Calculated properties

compound & system & functional & remark & energy of the initial state relative to the neutral dangling bond alone, H2 in the gas and an electron at the conduction edge of In0.5Ga0.5As [eV] \\
\hline
arsenic dangling bond with two Ga and one In back-bond neighbors near the interface between Al$_{2}$O$_{3}$ and In$_{0.5}$Ga$_{0.5}$As(110) & 1.1 Å into the In0.5Ga0.5As from interface 2, the lower (110) face of In0.5Ga0.5As against Al2O3, total charge -1, reaction: As-H + H in a bond of the channel → bare As + H2 & HISS & one path at one site in one model; the bonds that change differ from those named; the reactants have a lower arrangement; not checked against measurements & 1.34 \\